Calculated properties

MgNiO2 (R-3m), -2.4% biaxial strain in the (0001) plane / PW91 / electron band mass 1.88 m₀
trigonal Zn3SSeTe (P3m1, No. 156) / rev-vdW-DF2 (remark: doubtful: the gap is so narrow that the bands may be inverted) / electron band mass 0.09 m₀
cubic Ba2BiNbO6 (Fm-3m, No. 225) / r2SCAN / electron band mass 1.06 m₀
orthorhombic Be3ZnO4 (Amm2, No. 38) / r2SCAN / electron band mass 0.47 m₀